Simulation summary

## MnAl4(1 1 0) surface (I4/m), 13.2-Å-thick slab
LDA results
E_vac − EF: 4.34 eV